First-principles data

r2SCAN ΔSCF gives a Ga atom (with a share of the trapped electrons; neighbours O at 1.89, 1.93 and 1.98 Å; nearest metal Zn at 2.56 Å; 1.68 Å from the defect) at an O vacancy (charge 0; the missing O was bonded to 1 In, 1 Ga and 2 Zn; nearest metals Zn at 1.7 Å, Zn at 1.7 Å, Ga at 1.7 Å, In at 2.4 Å and In at 3.4 Å) in amorphous InGaZnO<sub>4</sub> cooled from the melt at 270 K/ps (remark: not checked against measurements; a learned potential made the glass; includes a lasting rearrangement of the glass) a Ga 2p core-level binding energy shift relative to the Ga average in the defect-free film of -0.55 eV.